formula & symmetry & case & theory & result \\
\hline
LiNi$_{2}$Al$_{3}$ & P$\bar{3}$m1, #164 & - & PBE & volume per atom 12.5 Å³ per atom \\
KPdCrF$_{6}$ & R$\bar{3}$m, #166 & transition: Néel & LDA force theorem & θ$_{CW}$ (magnetic force theorem) -159 K; magnon bandwidth from the magnetic force theorem 362 meV; spin-wave velocity c from force-theorem calculations 31.0 km/s \\